B2GP-PLYP-D3(BJ)//ωB97X-D3(BJ) run on gas-phase dissociative electron attachment e⁻ + SiMe3(OEt) → SiMe2(OEt) + CH3⁻ (remark: not checked against measurements) finished: reaction threshold energy from thermochemistry at 0 K = 3.94 eV
r2SCAN-D4//ωB97X-D3(BJ) run on the gas-phase dissociative ionization e⁻ + dmp → (CH3)2NCH2CHCH2⁺ + H + 2 e⁻, parent molecule: 3-dimethylaminopropyl radical (remark: not checked against measurements) finished: reaction threshold energy from thermochemistry at 0 K = 8.98 eV